DFT results

LAK on r²SCAN geometries gives a Zn atom (bonded to 4 O; 2.11 Å from the defect) at an O vacancy holding one H (charge +1; as H on metal; the missing O was bonded to 1 Ga and 3 Zn; nearest metals Zn at 2.0 Å, Zn at 2.0 Å, Ga at 2.1 Å, Zn at 2.1 Å and Ga at 3.2 Å) in a-Ga-Zn-O (cation ratio Ga:Zn = 1:1) (remark: such values missed their lab check; a learned potential made the glass; the sign means little, as η is near 1) a C_Q(⁶⁷Zn) of 23.1 MHz.

LC-ωPBE-D3(BJ)/SMD//B3LYP-D4 predicts that the aqueous cleavage of the Si-O bond of Si(OH)3-OCH3 (a cluster model of deposited SiO2) by water (helped by H3PO4) (associative pathway, 3 additional explicit waters, etchant concentration 1 mol/L) (remark: this method missed its lab check) has a relative Gibbs energy of the pre-reactive complex (25 °C, separated reactants as zero) of 21.2 kJ mol⁻¹, a ΔG‡(TS1) vs. separated reactants (Si–O formation + H transfer, 25 °C) of 69.5 kJ mol⁻¹, a ΔG of the adduct intermediate with respect to the separate reactants at 25 °C of 65.6 kJ mol⁻¹ and a Gibbs free energy of the product complex relative to the separated reactants at 25 °C of 18.0 kJ mol⁻¹.

HSE06 gives a nearest-neighbor Li_i–Pt_Si pair in Si-I (charge -1, spin 1, about Cs symmetry, nucleus: Si with 4 Si at 2.36 Å, 5.96 Å from the atom with the most spin, mean of 4 alike) (remark: the ground state is unsure; sensitive to the k-mesh; the isotropic part lacks core polarization) a ²⁹Si principal hyperfine coupling constant (smallest in magnitude) of -14.9 MHz, an intermediate-magnitude principal value of the ²⁹Si hyperfine tensor of -15.2 MHz and a silicon-29 hyperfine interaction along the principal axis of strongest coupling of -20.4 MHz.

r²SCAN+rVV10 gives the band of the symmetric Ti-Cl stretch of Cl bonded to Ru and Ti (mixed with the Ru-Cl stretch of Cl bonded to Ru and Ti; one mode per cell) at the reacting site before the step TiCl3* → TiCl2* + Cl* (earlier: TiCl4 dissociates at its bond to Cl) on bare Ru(0001) (1.0 nm² cell) (remark: such values missed their lab check in r2SCAN+rVV10) a harmonic frequency of 310 cm⁻¹.